At the rev-vdW-DF2 level, HCO on N(CH3)2/Mo(321) at a precoverage of 3.6 N(CH3)2/nm² (supercell area of 1.11 nm²) (remark: this method missed its lab check on clean surfaces) shows a ΔE_form with CH4, H2O and H2 gases as the energy reference of 0.33 eV and a ΔΔE_ads vs. clean surface (positive = weaker binding) of 0.14 eV.
According to r2SCAN+rVV10//rev-vdW-DF2, atomic O adsorbed on Ru/Si-terminated CsCl-type RuSi(110) precovered with 12.3 Si per nm² (supercell area of 0.97 nm²) (remark: the same calculation in rev-vdW-DF2 missed its lab check on clean surfaces) has an energy of formation from H2O(g) and H2(g) of -2.04 eV and a ΔΔE_ads vs. clean surface (positive = weaker binding) of -1.73 eV.
At the optB88-vdW//rev-vdW-DF2 level, NiCl/CH3-covered δ-Ni2Si(100) (b < a < c, Ni-terminated, 7.6 CH3/nm²) (supercell area of 1.05 nm²) (remark: the same calculation in rev-vdW-DF2 missed its lab check on clean surfaces; the surface itself rearranges; the layer rearranges into a higher form than its reference, and a lower one may exist; the search may have missed a lower arrangement of the layer) shows a formation energy relative to Ni(s), HCl(g) and H2(g) of -0.57 eV and a ΔΔE_ads vs. clean surface (positive = weaker binding) of 0.76 eV.
At the rev-vdW-DF2 level, COH adsorbed on η2-CuAl(001) terminated by Al and Cu (axes b < c < a) (remark: this method missed its lab check) shows a ΔE_form with CH4, H2O and H2 gases as the energy reference of 2.56 eV.
At the optB88-vdW//rev-vdW-DF2 level, C2H5 adsorbed on Ru(0001) precovered with 2.0 CH2CHCHCH2 per nm² (1.02 nm² cell) (remark: the same calculation in rev-vdW-DF2 missed its lab check on clean surfaces) shows an energy of formation from CH4(g) and H2(g) of 0.90 eV and a ΔΔE_ads vs. clean surface (positive = weaker binding) of 0.07 eV.
According to optB88-vdW//rev-vdW-DF2, Ni(acac) adsorbed on Al-terminated NiAl(100) (acac: acetylacetonate) (remark: the same calculation in rev-vdW-DF2 missed its lab check) has a formation energy w.r.t. Ni(s) + CH4(g) + H2O(g) + H2(g) of 1.61 eV.
At the RPBE//rev-vdW-DF2 level, TaCp(CO)3 adsorbed on N-terminated ε-TaN(10-11) (remark: the same calculation in rev-vdW-DF2 missed its lab check; some starts fell apart, so it may be short-lived) shows a formation energy w.r.t. Ta(s) + CH4(g) + H2O(g) + H2(g) of 9.63 eV.
At the DD-PBE0 level, the F_O defect in a-In-Ga-Zn-O with a cation ratio of In:Ga:Zn = 2:2:1 (at an O site with original In–O bond lengths of 2.05, 2.13 and 2.16 Å, E_F at the CBM, referenced to ½F2 and ½O2) (remark: a learned potential made the glass; not checked against measurements; one site in one model; includes a lasting rearrangement of the glass) shows a formation energy in charge state -1 of -0.75 eV.
According to DFT (r2SCAN), an extra carbon atom in an interstitial position near the Al2O3/SiC(0001) boundary (4H polytype) (3.6 Å into the 4H-SiC from interface 2, the C face, (000-1), of 4H-SiC against Al2O3, bonded to 1 C + 3 Si at charge +2, bonded to 1 C + 3 Si at charge -2, Fermi level at the VBM of 4H-SiC, against graphite) (remark: one site in one model; not checked against measurements) has a defect formation energy in charge state +2 of 2.17 eV and a defect formation energy in charge state -1 of 5.06 eV.
At the DFT (r2SCAN) level, In substituting for Al near the a-Al2O3/a-InGaZnO4 interface (4.5 Å into the amorphous Al2O3 from interface 2, at a site bonded to 5 O, Fermi level at the VBM of amorphous InGaZnO4, against tetragonal In and fcc Al) (remark: one site in one model; not converged with the cell's size; not checked against measurements) shows a defect formation energy in charge state 0 of 4.08 eV.
At the optB88-vdW//rev-vdW-DF2 level, the CHCHCH adsorbate on a Si/Ti-terminated (131) slab of C54-type TiSi2 (bulk axes a < b < c) (remark: the same calculation in rev-vdW-DF2 missed its lab check) shows an energy of formation from CH4(g) and H2(g) of 2.37 eV.
At the DFT (r2SCAN) level, Zn_i at the a-SiO2/a-InGaZnO4 interface (model no. 2) (6.6 Å into the amorphous InGaZnO4 from interface 2, bonded to 4 O at charge +2, Fermi level at the VBM of amorphous InGaZnO4, against hcp Zn) (remark: one site in one model; includes a wider rearrangement of the stack; the defect moves or rebonds away from this site; not converged with the cell's size; not checked against measurements) shows a defect formation energy in charge state +2 of -3.68 eV.
At the DFT (r2SCAN) level, interstitial H near the interface of amorphous HfO2 on amorphous Al2O3 (1.9 Å into the amorphous Al2O3 from interface 1, bonded to 1 O at charge +1, bonded to 2 Al at charge -1, Fermi level at the VBM of amorphous HfO2, against H2 molecules) (remark: one site in one model; not checked against measurements) shows a defect formation energy in charge state +1 of -2.72 eV.
At the HISS level, In-vacancy defect near the interface between Al2O3 and In0.5Ga0.5As(110) (7.0 Å into the In0.5Ga0.5As from interface 2, the lower (110) face of In0.5Ga0.5As against Al2O3, at a site bonded to 4 As, Fermi level at the VBM of In0.5Ga0.5As, against tetragonal In) (remark: one site in one model; the defect moves or rebonds away from this site; a hybrid's energy for a metal is a doubtful reference; not checked against measurements) shows a defect formation energy in charge state +3 of 2.87 eV, a defect formation energy in charge state +2 of 3.35 eV and a defect formation energy in charge state +1 of 3.36 eV.
At the HISS level, H_i point defect near the interface of a-ZrO2 on a-Al2O3 (z = 4.7 Å into a-Al2O3 (z = 0 at interface 2), nearest bonded atoms 1 O at q = +1 and 2 Al at q = -1, ε_F = ε_VBM of a-ZrO2, μ set by molecular H2) (remark: one site in one model; its depth differs with its charge; not checked against measurements) shows a defect formation energy in charge state +1 of -3.65 eV.
At the optB88-vdW//rev-vdW-DF2 level, SiH3SiHSiH3 on the Si-terminated PtSi(011) surface (axes b < a < c) with a precoverage of 6.3 Cl per nm² (supercell area of 1.58 nm²) (remark: the same calculation in rev-vdW-DF2 missed its lab check on clean surfaces) shows an energy of formation from SiH4(g) and H2(g) of -0.04 eV and a ΔΔE_ads vs. clean surface (positive = weaker binding) of 1.14 eV.
According to DD-PBE0, O interstitial in amorphous In-Zn-O (In:Zn = 2:1) (at a site where it rests at charge 0 as a peroxide ion, with O bonded to In at 2.16 Å, In at 2.36 Å, In at 2.43 Å, In at 2.57 Å, and O bonded to In at 2.20 Å, In at 2.31 Å, Fermi level at the conduction band minimum, against ½O2) (remark: a learned potential made the glass; not checked against measurements, and a related check on crystals missed; a single hole may be bound too weakly; one site in one model; a lower form of another sort isn't counted) has a formation energy in charge state -1 of 0.51 eV.
According to DFT (r2SCAN), a gallium vacancy near the interface of SiO2 with the two polar faces of Al0.25Ga0.75N (1.2 Å into the Al0.25Ga0.75N from interface 2, the N face, (000-1), of Al0.25Ga0.75N against SiO2, at a site bonded to 4 N, Fermi level at the VBM of Al0.25Ga0.75N, against α-Ga) (remark: one site in one model; the defect moves or rebonds away from this site; not checked against measurements) has a defect formation energy in charge state -1 of 7.22 eV and a defect formation energy in charge state -2 of 8.65 eV.
At the RPBE//rev-vdW-DF2 level, CHCO adsorbed on Rh(100) (remark: the same calculation in rev-vdW-DF2 missed its lab check) shows a ΔE_form with CH4, H2O and H2 gases as the energy reference of 3.04 eV.
At the r2SCAN+rVV10//rev-vdW-DF2 level, N(CH3)2 on the Co/Si-terminated (110) surface of CoSi2 (remark: the same calculation in rev-vdW-DF2 missed its lab check) shows a ΔE_form with CH4, NH3 and H2 gases as the energy reference of 0.74 eV.
At the HISS level, Si_Ga near the interface of the Si3N4-capped polar faces of GaN (1.5 Å into the GaN from interface 2, the N face, (000-1), of GaN against Si3N4, at a site bonded to 4 N, Fermi level at the VBM of GaN, against Si and α-Ga) (remark: one site in one model; a hybrid's energy for a metal is a doubtful reference; not checked against measurements) shows a defect formation energy in charge state +1 of -3.98 eV and a defect formation energy in charge state -1 of 6.00 eV.
At the RPBE//rev-vdW-DF2 level, Mo on Mo3Si(110), Si-terminated and precovered with 14.8 Si adatoms/nm² (supercell area of 1.35 nm²) (remark: the same calculation in rev-vdW-DF2 missed its lab check on clean surfaces; the layer has a lower arrangement that the search missed) shows an E_f vs. bulk Mo of 0.45 eV and a ΔΔE_ads vs. clean surface (positive = weaker binding) of -0.64 eV.
At the rev-vdW-DF2 level, HCOO on Me-amd-precovered Ir(111) (2.5 Me-amd/nm²) (1.61 nm² cell, Me-amd: N,N'-dimethylacetamidinate) (remark: this method missed its lab check on clean surfaces) shows a ΔE_form with H2O, CH4 and H2 gases as the energy reference of 1.11 eV.
According to hybrid DFT (HSE06), an interstitial O2 molecule in amorphous In-Zn oxide (In:Zn = 1:1) (mean over sites beside voids, Fermi level at the conduction band minimum, against O2 gas) (remark: a learned potential made the glass; not checked against measurements, and a related check on crystals missed; without dispersion) has a formation energy in charge state 0 of 1.47 eV.